{"formula": "benzaldehyde adsorbed on Ru(0001), with a quarter layer of O in hcp hollows (2×2)", "case": "coverage 0.99 per nm², intact", "xc": "r2SCAN+rVV10", "remark": "a bond of the surface opens", "shortest bond from adsorbate C to surface Ru [Å]": 2.14, "shortest bond from adsorbate O to surface Ru [Å]": 2.03, "shortest bond from adsorbate C to surface O [Å]": 1.45, "largest-magnitude change in C-C bond length on adsorption (signed) [Å]": 0.123, "largest change in C-O bond length on adsorption [Å]": 0.108, "largest change in C-H bond length on adsorption [Å]": -0.019}
{"formula": "dissociation of adsorbed CH₃N(C)CH₂C(CH₂)O into adsorbed CH₃N(C)CH₂C(CH)O and H on Ni(111)", "xc": "harmonic transition-state theory on r2SCAN+rVV10//rev-vdW-DF2", "remark": "the same calculation in rev-vdW-DF2 missed its lab check on barriers", "200 °C forward rate constant, log10(k/s⁻¹)": 6.8, "300 °C forward rate constant, log10(k/s⁻¹)": 7.9, "400 °C forward rate constant, log10(k/s⁻¹)": 8.7, "common logarithm of the rate constant of the back reaction in s⁻¹ per site, at 300 °C and unit coverages": 8.3}
{"formula": "amorphous InGaZnO4 (cooled at 270 K/ps)", "case": "O atom (bonded to 1 In and 2 Ga; 3.47 Å from the defect) at interstitial H (charge -1; as H on metal; nearest metals In at 1.8 Å, Zn at 2.0 Å, Zn at 2.5 Å, Ga at 3.2 Å and Zn at 3.2 Å)", "xc": "HSE06 on r2SCAN geometries", "remark": "such values missed their lab check; a learned potential made the glass; usually not the lowest form at this charge; includes a lasting rearrangement of the glass; the sign means little, as η is near 1", "¹⁷O quadrupole coupling C_Q (eQV_zz/h) [MHz]": -4.53}
{"formula": "a 3-atom W cluster on bare TiC(100)", "xc": "r2SCAN+rVV10", "remark": "this method missed its lab check; reactions weren't searched for, so a lower one may exist", "energy of the configuration with broken surface bonds relative to the lowest-energy intact one [eV]": -0.44}
{"formula": "SiOCH, modeled as methylated amorphous SiO₂ with 2.8 Si-CH₃ and 1.4 OH per nm²", "case": "tetrakis(ethylmethylamido)hafnium adsorbed, slab cell with a surface area of 1.45 nm²", "xc": "transition-state theory on HSE06-D3(BJ)//r2SCAN+rVV10", "remark": "not checked against measurements; one patch of a glass that a learned potential made; the slab may have a lower form", "Arrhenius activation energy Ea,des for desorption of the intact molecule, T = 250 °C [eV]": 1.10, "log10 of the molecular desorption rate constant in s⁻¹ at 150 °C": 7.3, "log10 of the molecular desorption rate constant in s⁻¹ at 250 °C": 9.8, "log10 of the molecular desorption rate constant in s⁻¹ at 350 °C": 11.5, "log10 of the molecular desorption rate constant in s⁻¹ at 450 °C": 12.7}
{"formula": "an interstitial O2 molecule in amorphous Ga2O3", "case": "charge -1, as a superoxide ion, with O bonded to Ga at 2.08 Å, Ga at 2.24 Å, and O bonded to Ga at 2.14 Å", "xc": "DFT-r2SCAN", "remark": "a learned potential made the glass", "O–O bond length [Å]": 1.325, "highest harmonic LVM wavenumber of the defect in a rigid host [cm-1]": 1167, "mean q_Bader of that O [e]": -0.42}
{"formula": "GaAl7N8", "sg": "Cm", "case": "P on N's site, an ordered alloy, on the 2a site with 3 Al + 1 Ga neighbours at a mean 1.91 Å, in the growth that favours it most, with chemical potentials relative to the elements of -0.78 eV for P and -1.03 eV for N", "xc": "r2SCAN with HSE06 band edges + a polaron self-interaction correction", "remark": "not checked against measurements", "formation energy at the VBM for charge state +1 [eV]": 2.90}
{"formula": "gas-phase dissociation BMe2(OAc)⁺ → BMe(OAc)⁺ + CH3", "xc": "ωB97M-V//ωB97X-D3(BJ)", "remark": "not checked against measurements", "fragmentation energy at 0 K [eV]": 0.49}
{"formula": "bixbyite In₂O₃", "sg": "Ia3̄", "case": "Mg_In-F_O complex, charge 0, on the In site with 6 O at 2.18 Å, atom: F with 1 Mg at 2.17 Å, 3 In at 2.23 to 2.40 Å and 3 O at 2.71 to 2.78 Å, part of the defect", "xc": "HSE06 ΔSCF on r2SCAN geometries", "remark": "such values missed their lab check, which had only other elements", "F 1s BE shift referenced to the fluorine-on-oxygen defect with charge +1 [eV]": -0.57}
{"formula": "the reaction SiHCl* → SiH* + Cl* on Si-terminated tetragonal WSi2(112)", "xc": "optB88-vdW//rev-vdW-DF2", "remark": "not checked against measurements", "reaction energy E_rxn, non-interacting separate adsorbates [eV]": -0.31}
{"formula": "hydroxylated monoclinic ZrO2(-111), with 4.5 bridging OH per nm²", "case": "reaction O-[C3H9Si]* + MoO2Cl2 → O-MoO2Cl* + [C3H9Si]Cl at a full inhibitor layer of (dimethylamino)trimethylsilane (bound by SiMe3(NMe2) + H* → SiC3H9* + C2H7N; 3.0 per nm²), 1.33 nm² cell", "xc": "ωB97M-V//r2SCAN+rVV10", "remark": "not checked against measurements; the top may be a constrained point on the way into the layer", "transition-state energy referenced to the reactants at infinite separation [eV]": 0.55}
{"formula": "tetragonal GeO₂", "case": "V_Ge-F_O complex, charge -2, spin 1/2, about Cs symmetry, nucleus: O with 3 Ge at 1.87 to 1.92 Å, 2.65 Å from the atom with the most spin, mean of 2 alike", "xc": "DD-PBE0 on HSE06 geometries", "¹⁷O Fermi contact term [MHz]": -3.95, "A_dip(¹⁷O) (A∥ = A_iso + 2A_dip) [MHz]": -3.65, "e²qQ/h for ¹⁷O [MHz]": 7.63, "∫(ρ↑ − ρ↓) dV over the atom's Voronoi cell [electrons]": 0.017}
{"formula": "gas-phase dissociative ionization e⁻ + MeNHNH2 → NH2NHCH2⁺ + H + 2 e⁻", "case": "parent molecule: methylhydrazine", "xc": "r2SCAN-D4//ωB97X-D3(BJ)", "0 K thermochemical threshold energy [eV]": 9.71}
{"formula": "gas-phase dissociative electron attachment e⁻ + InMe2(CF3) → InMe2 + CF3⁻", "xc": "CCSD(T)//ωB97X-D3(BJ)", "remark": "not checked against measurements", "0 K thermochemical threshold energy [eV]": 1.08}
{"formula": "Mg_Ti in γ-TiAl(110) (Al termination, site depth 1.3 Å)", "case": "reference cell for Miller indices: 4 atoms", "xc": "rev-vdW-DF2", "remark": "this method missed its lab check on pure metals", "energy to replace one titanium atom with magnesium using the elemental solids as reservoirs [eV]": 0.65, "seg. energy (ref. like site at depth 4.2 Å, negative favors this site) [eV]": -0.18}
{"formula": "inward hopping of N at the Si termination of TaSi₂(101̄2)", "case": "nitrogen coverage 1.0 nm⁻², from the most favorable site on the surface to the most favorable one at most 2.15 Å beneath it", "xc": "RPBE + harmonic transition-state theory on rescaled rev-vdW-DF2 geometries and vibrations", "remark": "not checked against measurements", "log₁₀ k (T = 200 °C, k in s⁻¹)": -10.6, "log₁₀ k (T = 300 °C, k in s⁻¹)": -6.5, "log₁₀ k (T = 400 °C, k in s⁻¹)": -3.6}
{"formula": "amorphous In-Ga-Zn oxide (In:Ga:Zn = 1:3:2)", "case": "O atom (bonded to 2 In and 2 Ga; 2.42 Å from the defect) at an O vacancy holding two H (charge 0; as two H on metals; the missing O was bonded to 1 In, 1 Ga and 2 Zn; nearest metals Zn at 1.7 Å, Ga at 1.9 Å, Zn at 2.3 Å, In at 2.4 Å and Zn at 3.5 Å)", "xc": "DFT-r2SCAN", "remark": "such values missed their lab check; a learned potential made the glass", "¹⁷O quadrupole coupling C_Q (eQV_zz/h) [MHz]": -1.58, "quadrupolar asymmetry": 0.81}
{"formula": "CHCHCHCHCH adsorbed on Rh(111) already carrying 9.9 O adatoms per square nanometre", "case": "lateral cell area: 1.01 nm²", "xc": "RPBE//rev-vdW-DF2", "remark": "the same calculation in rev-vdW-DF2 missed its lab check on clean surfaces; the layer rearranges into a higher form than its reference, and a lower one may exist; the search may have missed a lower arrangement of the layer", "ΔE_form (ref. CH₄(g) and H₂(g)) [eV]": 8.89, "change in adsorption energy relative to the clean surface (positive = weaker binding) [eV]": 2.88}
{"formula": "Si-F bond breaking on halogen-etched silicon with H2O as the attacking species (SiH₂(SiH₃)-F cluster, aq.)", "case": "extra explicit H2O: 3, medium: pure water, mechanism: associative", "xc": "ωB97M-V/C-PCM//B3LYP-D4", "remark": "this method missed its lab check; no saddle was found, so a constrained structure stands in for it", "Gibbs free energy change at 25 °C from the separated reactants to transition state 1 (Si-O bond-forming step) [kJ/mol]": 28.1}
{"formula": "TiO₂:Zr (rutile, 1 Zr_Ti in 16 f.u.)", "case": "stress-free, space group Fmmm, the ideal rutile cell's axes a ≤ b", "xc": "DFT (LDA)", "remark": "not checked against measurements", "unit-cell edge length a [Å]": 4.567, "lattice constant b [Å]": 4.567, "cell length c [Å]": 2.940, "unit-cell volume per formula unit (V/Z) [Å³]": 30.67, "greatest deviation of any interaxial angle from 90° [°]": 0.1}
{"formula": "SiCl₄ on amorphous HfO₂ bearing 6.7 nm⁻² F", "case": "coverage 0.84 per nm², reacted: split into SiCl3 (on O) and Cl (on Hf), 1 Si-Cl bond opened", "xc": "r2SCAN+rVV10", "remark": "not checked against measurements; one small patch, and a learned potential made the glass; the surface is metastable, as it has a lower form; other products may be lower", "reactive adsorption energy from the gas (negative if exothermic) [eV]": -1.38}
{"formula": "P-doped silica glass (PSG, atomic P/Si = 1/8, Si₃₂P₄O₇₄ supercell)", "case": "one Ar atom", "xc": "PBE0-D3(BJ) on r2SCAN+rVV10 geometries", "remark": "not checked against measurements; the glass is a bond-switching model", "energy barrier for permeation from the gas phase to the highest saddle point on the most favourable path through the glass, median across 5 simulation cells [eV]": 1.08, "activation energy for diffusion, from the most stable site to the top of the easiest path through the glass (median of 5 cells) [eV]": 1.31}
{"formula": "bare wurtzite ZnO(10-10)", "case": "surface Zn atom (bonded to 2 O, and to 2 Cl of the adsorbate; 0.2 Å above the adsorbate-free surface's top heavy atom) beside the adsorbed product of the step MoO2Cl* → MoO2* + Cl* (earlier: MoO2Cl2 dissociates at its bond to Cl), coverage 0.75 per nm²", "xc": "r2SCAN on r2SCAN+rVV10 geometries", "remark": "the product may have lower forms", "Q_Bader of Zn (ground state) [e]": 1.26, "Bader charge on Zn in the core-hole state, including the charge of the hole [e]": 1.80}
{"formula": "Ta in place of Hf at the 180° domain wall on (010) in polar orthorhombic (Pca21) HfO2", "case": "with the tetragonal pattern kept and the polar layers in register, charge +1, defect at (0, 0, 0) of the non-polar parent's cell, one defect per 53 Å² of wall, wall moving with oxygen staying in its cation tetrahedron", "xc": "PBEsol on r2SCAN+rVV10 geometries", "remark": "not checked against measurements", "domain-wall propagation barrier in the absence of the defect, at equal wall area [eV]": 0.234}
{"formula": "vapor-phase SiH₂ insertion into a bond of HfF₄ producing Hf(SiH₂F)F₃", "xc": "transition-state theory with Eckart tunneling on ωB97M-V//ωB97X-D3(BJ)", "remark": "this method missed its lab check on rates; in ωB97M-V at 300 °C it's limited by collisions, so only an upper bound; overstated, as the saddle lies below the reactants; may be far slower at low pressure", "log10 of the per-collision reaction probability at 100 °C in the high-pressure limit": 0.0, "log10 of the per-collision reaction probability at 200 °C in the high-pressure limit": 0.0, "log10 of the per-collision reaction probability at 300 °C in the high-pressure limit": 0.0, "log10 of the per-collision reaction probability at 400 °C in the high-pressure limit": 0.0}
{"formula": "polar orthorhombic (Pca21) ZrO2 with Ca on 3.12% of the cation sites and compensating vacancies on 1.56% of the O sites", "case": "clamped to the polar phase's (111) plane at 0% biaxial strain, in its own lowest orientation, one quasi-random Zr31CaO63 cell", "xc": "r2SCAN+rVV10", "unit-cell volume per cation site [Å³]": 34.08, "mean biaxial stress (tension positive) [GPa]": 0.1}
{"formula": "gas-phase electron–WOBr collision process yielding the WO⁺ fragment ion, a neutral Br atom and 2 free electrons", "xc": "B2GP-PLYP-D3(BJ)//ωB97X-D3(BJ)", "remark": "not checked against measurements", "0 K thermochemical threshold energy [eV]": 11.76}
{"formula": "Pt₂Si₃ (platinum silicide)", "sg": "P6₃/mmc", "xc": "rev-vdW-DF2", "remark": "has imaginary modes", "average volume per atom [Å³/atom]": 16}
{"formula": "Ge", "sg": "Fd3̄m", "case": "Sn_Ge at a Lomer edge dislocation, Burgers vector 1/2⟨110⟩, line along ⟨110⟩, glide plane (001), core structure: 5/7 ring, one defect per 16.1 Å of line", "xc": "HSE06 on r2SCAN geometries", "remark": "the same calculation in r2SCAN missed its lab check in Si; an electronic state is unsure; the crystal between the cell's cores is strongly sheared", "defect–dislocation binding energy for q = 0, positive for attraction [eV]": 0.67}
{"formula": "a Si dangling bond (backed by two Si and one O) near the interface of ZrO2/SiO2 on Si(001)", "case": "0.5 Å into the Si from interface 4, the lower (001) face of Si against SiO2", "xc": "DFT-r2SCAN", "remark": "one site in one model; shallow levels aren't counted", "single stable charge state over the full range of EF in the Si gap [e]": 0.00}
{"formula": "Mo₃Re₂C (molybdenum rhenium carbide)", "sg": "P4₁32", "case": "geometry optimized at the r²SCAN level", "xc": "DFT-PBEsol", "average Fermi velocity [×10⁵ m/s]": 1.82}
{"formula": "adsorbed Ag monomer on Si(100)-(2×1) with one H at each end of every surface dimer", "case": "unreacted on the surface", "xc": "rev-vdW-DF2", "remark": "the same calculation in r2SCAN+rVV10 missed its lab check", "adsorption energy relative to the isolated gas-phase atom (positive = exothermic) [eV]": 1.00}